| Formula | Space group | Method | Shear modulus (Hill average) [GPa] | Young's modulus (Hill average) [GPa] | Elastic constant C11 [GPa] | Elastic constant C12 [GPa] | Elastic constant C13 [GPa] | Elastic constant C33 [GPa] |
|---|---|---|---|---|---|---|---|---|
| SnIn2Au2Sb | R3m, No. 160 | PET-OMAD-S (machine-learned potential) | 6.75 | 19.60 | 80.65 | 65.07 | 61.62 | 80.82 |